## SrNdCrRuO6 (P21)
DFT (r2SCAN) results
volumetric mass density: 6.77 g cm⁻³

## Bi₂TeSe₆ (C2)
r2SCAN+rVV10 results
volumetric mass density: 6.66 g cm⁻³
E_hull (compound itself excluded from the hull): 11 meV/atom
E_coh: 2.88 eV per atom
total DOS at the Fermi energy: 0.04 per eV per atom

## ScAlSiO5 (P21/c)
r2SCAN+rVV10 results
volumetric mass density: 3.33 g cm⁻³
E_hull (compound itself excluded from the hull): 30 meV/atom
E_coh: 6.80 eV per atom

## antiperovskite La3AlN (Pm-3m)
SCAN results
volumetric mass density: 5.78 g cm⁻³
total DOS at the Fermi energy: 0.46 per eV per atom